DFT results

Compound; Symmetry; Case; Theory; Remark; Result; experiment
Bi4SSe3Te2; R3m; -; r2SCAN+D3(BJ); -; "calculated density 7.454 g/cm^3; mean nearest-neighbour distance 2.932 Å; cell length a 4.208 Å; c-axis length 59.28 Å; mean radius of the first coordination shell around the bismuth site 2.990 Å"; -
Pt3AgCu4; Pmm2; under uniaxial strain of -1% in the [010] direction; PBEsol; -; V/N 13.5 Å³/atom; -
Rb2PbF2I4; I4/mmm; -; HSE06; -; "calculated smallest valence-to-conduction band gap at the same k-point 1.296 eV; directionally averaged hole effective mass (harmonic mean) 0.837 m_0"; -
Al4Ti3O12; R-3; -; HSE06; -; V/N 9.3 Å³/atom; -
WMnFeAl; F-43m; -; HSE06; doubtful: it includes the strain energy of another functional's geometry; formation energy from the elements 0.36 eV atom⁻¹; -
Sn2V2SSe7; P3m1; -; HSE06+D3(BJ); -; maximum spin magnetic moment on a single atom 1.661 Bohr magnetons; -
CdSnBr6; R-3; -; LAK; -; calculated energy band gap 1.64 eV; -
Cu2CoGeSe4; I-42m; -; r2SCAN; not the ground state; "average DOS within approximately ±0.2 eV of the Fermi level 0.093 states/eV per atom; spin polarization P close to the Fermi level -28.26 %; maximum spin magnetic moment on a single atom 2.334 Bohr magnetons"; -
CuAl4MnSe8; R3m; -; PET-OMat-S (machine-learned potential); -; V/N 21.4 Å³/atom; -
Mg2HgZnTe4; P3m1; -; HSE06; -; "cell length a 4.529 Å; c-axis length 14.84 Å; calculated density 5.196 g/cm^3; mean nearest-neighbour distance 2.754 Å"; -
CoNi4Cu3; Cmm2; -; PBEsol; -; calculated energy band gap 0.00 eV; -
C6F4I2; P2_1/c; ε_biax = +1% in the (001) plane; DD-r2SCANH; -; calculated smallest valence-to-conduction band gap at the same k-point 5.605 eV; -
Rb3LiAg2Bi2; Pm; -; PBEsol; -; V/N 35.2 Å³/atom; -
LaSnHfAs3; P2_1/m; -; HSE06; -; calculated energy band gap 0.00 eV; -
Rb2TeSeS4; P1; -; HSE06; -; "cell length a 6.332 Å; b-axis lattice constant 6.260 Å; c-axis length 7.360 Å; calculated density 3.221 g/cm^3; mean nearest-neighbour distance 2.464 Å; shortest Te nearest-neighbour distance 2.628 Å"; -
ScIn3AlN5; Imm2; -; r2SCAN; -; directionally averaged hole effective mass (harmonic mean) 0.733 m_0; -
TaS2; R-3m; -; r2SCAN+D3(BJ); -; formation energy from the elements -1.26 eV atom⁻¹; TaS2 (phase not stated): formation enthalpy = -84.6 kcal/mol (298 K)
tetragonal BaCoS2; -; -; PET-OMat-S (machine-learned potential); -; formation energy from the elements -1.14 eV atom⁻¹; -
Ca2Au2Ga3Al; Cm; -; optB86b-vdW; doubtful: it includes the strain energy of another functional's geometry; formation energy from the elements -0.62 eV atom⁻¹; -
Ni3AuSn2; P63/mmc; -; vdW-DF-cx; doubtful; average DOS within approximately ±0.4 eV of the Fermi level 0.540 states/eV per atom; -
YbPd2Pt; P4/mmm; +1.6% (001) biaxial strain, out-of-plane dimension fixed; SevenNet-0 (machine-learned potential); -; "energy relative to the unstrained structure 6.950 meV per atom; mean in-plane stress (negative in compression) 3.945 GPa"; -
In2Ge2S7; Fd-3m; 2 GPa; r2SCAN; -; V/N 20.0 Å³/atom; -
IrCuAl2; Cmme; -; r2SCAN+rVV10; -; V/N 13.2 Å³/atom; -
C38H22; P2_1/c; 2 GPa; r2SCANh; -; calculated smallest valence-to-conduction band gap at the same k-point 1.955 eV; -
Sc2GeO5; C2/c; under uniaxial strain of -2% in the [010] direction; PBEsol; doubtful; directionally averaged hole effective mass (harmonic mean) 2.877 m_0; -
C46H26Br6N8O12; P-1; 1 GPa; SOGGA; -; calculated smallest valence-to-conduction band gap at the same k-point 1.288 eV; -
TaCo; Pmma; in the TaIr lattice; HSE06; -; calculated energy band gap 0.00 eV; -
Al7PSb6; I-4m2; under uniaxial strain of +1.5% in the [100] direction; PBEsol; -; "energy relative to the unstrained structure 1.519 meV per atom; stress along the uniaxial loading direction (positive for tension) 1.176 GPa"; -
Zr3Fe2Co; P4/mmm; -; r2SCAN; -; "average DOS within approximately ±0.2 eV of the Fermi level 0.749 states/eV per atom; spin polarization P close to the Fermi level -19.85 %; maximum spin magnetic moment on a single atom 1.945 Bohr magnetons"; -
Pb2CdSnTe4; R3m; under uniaxial strain of -1.5% in the [0001] direction; TPSS; -; calculated smallest valence-to-conduction band gap at the same k-point 0.611 eV; -
BAl2P2As; P3m1; -; B3PW91; -; calculated energy band gap 2.15 eV; -
ZrPdSi; Pnma; 6 GPa; HSE06; -; V/N 15.8 Å³/atom; -